tetragonal STO, manganese-for-titanium substitution (Mn$_{\mathrm{Ti}}$), charge -1, spin 2, about C1 symmetry, nucleus: O with 1 Mn at 1.92 Å, 1 Ti at 1.96 Å and 4 Sr at 2.70 to 2.79 Å, 1.92 Å from the atom with the most spin; PBEsol on HSE06 geometries (remark: some of the distortion may be the host's own); isotropic ¹⁷O hyperfine coupling a: -0.36 MHz; axial ¹⁷O hyperfine coupling b (A∥ = a + 2b): 1.67 MHz; quadrupole coupling eQVzz/h of ¹⁷O: -2.92 MHz; net spin on the atom (in its Voronoi cell): 0.043 electrons
monoclinic hafnia [P2$_{1}$/c], titanium-magnesium pair (Ti$_{\mathrm{Hf}}$–Mg$_{\mathrm{Hf}}$), spin state with total moment 0 μB for defect charge -2 and 1 μB for defect charge -3; DFT-r2SCAN (remark: the pair isn't bound at some charges; the host also self-traps holes; such values missed their lab check); emission width at 0 K (hole capture at charge -3): 0.54 eV
dissociation of adsorbed HCOOH into adsorbed COOH and H on CO-precovered Ir(111) (7.8 CO per nm²), periodic surface cell of 1.03 square nanometres; harmonic transition-state theory on r²SCAN+rVV10//rev-vdW-DF2 (remark: the same calculation in rev-vdW-DF2 missed its lab check on clean surfaces' barriers; the layer rearranges into a higher form than its reference, and a lower one may exist; any barrier to entering the layer is left out; the saddle is mainly another motion than the bond's breaking); log10 of the reaction probability per collision from the gas (300 °C, if the layer doesn't block it): -4.3
encounter complex in the gas-phase protolytic reaction of WOF$_{4}$ with H$_{2}$O$_{2}$ yielding WO(OOH)F$_{3}$ and HF, singlet spin state; PW6B95-D3(BJ)//ωB97X-D3(BJ) (remark: not checked against measurements); enthalpy at 298 K relative to the separated reactants: -62.8 kJ/mol
a Ge vacancy near the interface of pseudomorphic Si on Si0.75Ge0.25(001), 7.5 Å into the Si0.75Ge0.25 from interface 1, at a site bonded to 2 Ge + 2 Si, Fermi level at the VBM of Si0.75Ge0.25, against Ge; DFT-r2SCAN (remark: one site in one model; a nearby site is lower; a lower state of another sort isn't counted; not checked against measurements); formation energy (charge -2): 4.24 eV
In-Ga-Zn oxide (amorphous, 1:2:1 metal atomic ratio), O atom (bonded to 1 In, 1 Ga and 1 Zn; 3.59 Å from the defect) at an O vacancy (charge +2; the missing O was bonded to 1 In, 1 Ga and 1 Zn; nearest metals In at 2.1 Å, Zn at 2.3 Å, Ga at 2.6 Å, Ga at 3.7 Å and Ga at 3.9 Å); DFT-r2SCAN (remark: not checked against measurements; a learned potential made the glass; without the cell's charged background, about 0.2 eV higher per unit of positive charge; with the core hole its sign may differ); initial-state O 1s binding-energy shift (relative to its element's mean in the defect-free film): -0.20 eV; initial-state O 1s binding-energy shift (relative to the same atom without the defect): 0.12 eV
bare WC(0001), ending in W, ordered monolayer of the phosphonic acid C12H27O3P (R-PO(OH)2 → RPO3H* + ½ H2, R = dodecyl), 4.55 molecules/nm², 1 per cell; rev-vdW-DF2 (remark: this kind of calculation missed its lab check); monolayer thickness (from the uncoated surface's top atom to the molecules', not counting H): 15.3 Å
periclase (magnesia), hydrogen-lithium pair (H$_{\mathrm{i}}$–Li$_{\mathrm{Mg}}$), charge 0, Cs symmetry, atom: the defect's Li, with 1 H and 5 O as neighbours; DFT-r2SCAN; single-atom (Einstein) wavenumber (stiffest axis, with all other atoms held): 617 cm-1; single-atom (Einstein) wavenumber (middle axis, with all other atoms held): 382 cm-1; single-atom (Einstein) wavenumber (softest axis, with all other atoms held): 313 cm-1